First-principles data

Q: What does r2SCAN+U give for Mg₃₀CdCoO₃₂ (P4/mmm)?
A: The cell volume per atom is 9.4 Å3/atom.

Task: estimate the r2SCAN result for the (100) Ra₂La₂O₅ surface (Cmce).
Answer: specific surface energy 0.51 J m⁻²

Q: What does G0W0@r2SCAN (with r2SCAN's spin-orbit coupling added) give for ZnInGaO₄ (R3m)?
A: The minimum vertical band gap from one-shot GW with spin-orbit coupling is 3.45 eV and the calculated direct QP gap minus fundamental QP gap (G_0W_0, SOC included) is 0.00 eV.

Q: What does Boltzmann equation in r2SCAN give for ScAlCO (P63mc)?
A: The off-diagonal fraction κ_OD/κ_L at 300 K (BTE, r2SCAN) is 0.59 %, the κ_ph anisotropy ratio (max/min, 300 K, r2SCAN-BTE) is 1.17, the minimum principal component of κ_ph(300 K) from the BTE at the r²SCAN level is 23.79 W/mK, the average relative linewidth ⟨Γ/ω⟩ at 300 K from the r2SCAN phonon Boltzmann equation is 0.93 % and the Tr(κ_L)/3 (r2SCAN, T = 300 K) is 26.4 W/mK.